formula & space group & functional & n-region electron density-of-states mass m$_{de}$ [mₑ] & calculated offset of the lowest direct gap above the band gap [eV] \\
\hline
Zn$_2$PN$_3$ & Cmc2$_1$ & HSE06 with spin-orbit coupling & 0.36 & 0.79 \\
SnHfO$_4$ & P2/c & HSE06 with spin-orbit coupling & 0.52 & 0.05 \\
wurtzite BeO & P6$_3$mc & HSE06 with spin-orbit coupling & 0.59 & 0.00 \\
GaS$_2$ & P$\bar{1}$ & HSE06 with spin-orbit coupling & 0.74 & 0.03 \\
SnCa$_3$H$_2$ & Cmcm & HSE06 with spin-orbit coupling & 0.38 & 0.00 \\
CdC2O4 & P21/c & HSE06 with spin-orbit coupling & 6.20 & 0.08 \\
BeCdTe$_2$ & Pna2$_1$ & HSE06 with spin-orbit coupling & 0.93 & 0.00 \\
SnSrTeO$_6$ & P312 & HSE06 with spin-orbit coupling & 0.44 & 0.13 \\
K2Mg3S4 & P2/c & HSE06 with spin-orbit coupling & 0.32 & 0.13 \\
ilmenite-type BiNaO$_3$ & - & HSE06 with spin-orbit coupling & 0.42 & 0.10 \\
chalcopyrite ZnSiAs$_2$ & I$\bar{4}$2d & HSE06 with spin-orbit coupling & 0.68 & 0.00 \\
chalcopyrite MgSiAs$_2$ & I$\bar{4}$2d & HSE06 with spin-orbit coupling & 0.37 & 0.00 \\
wurtzite-derived Mg2SbN3 & Cmc21 & HSE06 with spin-orbit coupling & 0.27 & 0.00 \\
BeSiP2 & I-42d & HSE06 with spin-orbit coupling & 0.91 & 0.00 \\
Mg$_2$BiAg$_3$O$_6$ & R$\bar{3}$c & HSE06 with spin-orbit coupling & 0.50 & 0.00 \\